Computed values

Compound & Space group & Method & Remark & Result \\
\hline
Cd1 Cu2 S2 Se2 Si1 & No. 42 & r2SCAN & without LO-TO splitting & highest zone-center phonon 463 cm⁻¹ \\
B1 C1 Rb1 & No. 194 & TM & - & reflectance at 589 nm 24.97 %; refractive index at 589 nm 2.195; extinction coefficient at 589 nm 1.222; refractive index at 193 nm 1.934; extinction coefficient at 193 nm 0.821 \\